compound & system & method & remark & ⁶⁷Zn quadrupole coupling constant (C_Q) [MHz] \\
\hline
amorphous InGaZnO4 with a low mass density of 4.75 g cm⁻³ & Zn atom (bonded to 4 O; 3.51 Å from the defect) at interstitial H (charge -1; as H on metal; nearest metals Ga at 1.6 Å, Ga at 3.3 Å, Zn at 3.5 Å, Zn at 3.5 Å and Ga at 3.6 Å) & LAK on r2SCAN geometries & such values missed their lab check; a learned potential made the glass; usually not the lowest form at this charge; includes a lasting rearrangement of the glass & 18.3 \\